Computed values

1. aluminum vanadium oxide AlVO₄ (I4̄m2, #119), (1 0 0) surface, 3.7 Å film: PET-OMat-S (machine-learned potential) surface formation energy 0.33 J/m2
2. titanium niobium molybdenum nitride TiNb₂MoN₄ (P6̄m2, #187), (112̄0) surface, 5.8 Å film: r²SCAN (remark: doubtful: it includes the strain energy of another functional's geometry) surface formation energy 2.53 J/m2
3. Pb₃I₅Cl, two-dimensional structure: HSEsol (remark: doubtful) ionisation energy 6.99 eV
4. zinc-blende GaN (F-43m), (110) surface, 7.9 Å film: PBE (remark: doubtful: it includes the strain energy of another functional's geometry) surface formation energy 2.01 J/m2